compound  symmetry  lab value  theory  elastic Debye temperature [K]
wurtzite AlP  -  AlP (F-43m): Debye temperature 687 K (300 K)  GGA-PBEsol  526.5
B2NP  P-4m2  -  GGA-PBEsol  1303